Calculated properties

DFT (r2SCAN) gives Cd2BeS2Te in No. 119 a softest optical mode frequency at q = 0 (negative if unstable) of 34.58 1/cm.

DFT (r2SCAN) predicts that YZr2Au in No. 99 (lattice fixed to that of YZr2Ni) (remark: doubtful) has a phonon-limited in-plane resistivity ρ_ab at 300 K of 122.4 μΩ-cm, a c-axis resistivity due to electron-phonon scattering at 300 K of 162.5 μΩ-cm, an electron-phonon mass enhancement parameter λ of 3.459 and an electron mean free path at 300 K of 1.743 nm.

EAM (force field) gives W2NiAl3 in R-3m (-3% uniaxial strain along [0001]) (remark: doubtful: it relaxed to a cell whose proportions differ from the given one's by over 8%; without LO-TO splitting) a highest phonon wavenumber at q = 0 (without LO–TO splitting) of 464 1/cm.

DFT (LDA) gives Mg2CdZn3Te6 in No. 156 a volume of 30 Å3/atom.